r2SCAN+rVV10 run on ZnCl2(s) (Pna21), etch reaction ZnCl2(s) + CO(g) → ZnCl2(CO)(g) finished: overall reaction energy per removed atom = 1.39 eV
rev-vdW-DF2//r2SCAN+rVV10 run on fluorinated anatase TiO2(101), with 10.3 F per nm², reaction Ti* + 4 F* + SiCl4(g) → Ti vacancy + TiF3Cl(g) + SiFCl3(g) at a top Ti atom (originally bonded to 4 O and 2 F), cell area 1.16 nm² (remark: r2SCAN+rVV10 missed its lab check on which materials etch) finished: overall reaction energy per removed atom = 2.62 eV
ωB97M-V//r2SCAN+rVV10 run on (-111) surface of β-ZrF4, reaction Zr* + 4 F* + 2 Sn(acac)2(g) → Zr vacancy + ZrF2(acac)2(g) + 2 SnF(acac)(g) at a top Zr atom (originally bonded to 6 F), cell area 1.80 nm² (remark: r2SCAN+rVV10 missed its lab check on which materials etch) finished: overall reaction energy per removed atom = 1.85 eV
r2SCAN+rVV10 run on amorphous HfO2 with 6.7 F per nm², reaction Hf* + 4 F* + 2 HCl(g) → Hf vacancy + HfF2Cl2(g) + 2 HF(g) at a top Hf atom (originally bonded to 5 F and 1 O), 1.19 nm² cell (remark: this method missed its lab check on which materials etch; one patch of a glass that a learned potential made; the surface is metastable, as it has a lower form) finished: overall reaction energy per removed atom = 4.68 eV
RPBE//r2SCAN+rVV10 run on AlF3(s) (R-3c), etch reaction AlF3(s) + 3 CH3SH(g) → Al(SCH3)3(g) + 3 HF(g) (remark: only r2SCAN+rVV10 has a lab check's verdict) finished: overall reaction energy per removed atom = 4.04 eV
r2SCAN+rVV10 run on (01-12) surface of InF3, reaction In* + 3 F* + 2 Ga(NMe2)3(g) → In vacancy + InF(NMe2)2(g) + 2 GaF(NMe2)2(g) at a top In atom (originally bonded to 6 F), cell area 1.17 nm² (remark: this method missed its lab check on which materials etch) finished: overall reaction energy per removed atom = 4.57 eV
HSE06-D3(BJ)//r2SCAN+rVV10 run on (111) surface of CaF2, reaction Ca* + 2 F* + SiBr4(g) → Ca vacancy + CaFBr(g) + SiFBr3(g) at a top Ca atom (originally bonded to 7 F), cell area 1.52 nm² (remark: r2SCAN+rVV10 missed its lab check on which materials etch) finished: overall reaction energy per removed atom = 5.59 eV
RPBE//r2SCAN+rVV10 run on fluorinated m-ZrO2(-111), F areal density 18.0 × 10¹⁴ cm⁻², reaction Zr* + 4 F* + Ga(NMe2)3(g) → Zr vacancy + ZrF3(NMe2)(g) + GaF(NMe2)2(g) at a top Zr atom (originally bonded to already come out onto the surface, 6.4 Å from its site, and has 6 F), 1.33 nm² cell of a rebuilt version of the surface (remark: r2SCAN+rVV10 missed its lab check on which materials etch; the surface has many rebuilt forms, and lower ones may exist; the surface is metastable, as it has a lower form) finished: overall reaction energy per removed atom = 1.19 eV
rev-vdW-DF2//r2SCAN+rVV10 run on (111) surface of SrF2, reaction Sr* + 2 F* + Al(CH3)3(g) → Sr vacancy + SrF(CH3)(g) + AlF(CH3)2(g) at a top Sr atom (originally bonded to 7 F), cell area 1.29 nm² (remark: r2SCAN+rVV10 missed its lab check on which materials etch) finished: overall reaction energy per removed atom = 6.82 eV
ωB97M-V//r2SCAN+rVV10 run on (100) surface of AgCl, reaction Ag* + Cl* + CF3COOH(g) → Ag vacancy + Ag(CF3COO)(g) + HCl(g) at a top Ag atom (originally bonded to 4 Cl), cell area 1.81 nm² (remark: r2SCAN+rVV10 missed its lab check on which materials etch; the whole slab distorted, so it may not be the real surface) finished: overall reaction energy per removed atom = 3.55 eV
r2SCAN+rVV10 run on ZnF2(s) (P42/mnm), etch reaction ZnF2(s) + 2 H(Me2amd)(g) → Zn(Me2amd)2(g) + 2 HF(g) (Me2amd = N,N'-dimethylacetamidinate) finished: overall reaction energy per removed atom = 2.78 eV
RPBE//r2SCAN+rVV10 run on fluorinated (0001)-oriented alpha-phase Al2O3, fluorine areal density 10.2×10¹⁴ cm⁻², reaction Al* + 3 F* + 3 SiBr4(g) → Al vacancy + AlBr3(g) + 3 SiFBr3(g) at a top Al atom (originally bonded to 3 F and 3 O), 1.37 nm² cell of a rebuilt version of the surface (remark: r2SCAN+rVV10 missed its lab check on which materials etch; the starting site has a lower form; the surface has many rebuilt forms, and lower ones may exist) finished: overall reaction energy per removed atom = 2.07 eV